First-principles data

| Compound | Space group | Theory | Result |
|---|---|---|---|
| C7H7N2SBr | C2/c | r2SCAN+D4 | formation energy per atom 0.0 eV/atom |
| monoclinic AlCaLiN2 | No. 14 | DFT (r2SCAN) | net magnetic moment μ 0.0 μ_B/atom |